Formula, Space group, Case, Method, Result
Na2NiAl10O17, "R-3m, rhombohedral", -, r²SCAN, magnetic moment 0.00 μB/atom
manganese metagermanate ilmenite, -, "ion: Cu, by: interstitial, directions: 1", "a search for hops corrected in HSE06 (with a learned potential, which alone relaxed some or all structures)", HSE06 migration barrier of interstitial Cu along the lowest-energy path 0.88 eV